Q: What does PET-MAD-S 1.6 (machine-learned potential) give for hexagonal NbAl$_{5}$ (P6$_{3}$22)?
A: The V/N is 16.0 A^3/atom.

Q: What does DFT-LDA give for a nanosheet of NbSe$_{2}$?
A: The N(E) within ~0.2 eV of E$_{F}$ is 0.867 states/eV per atom.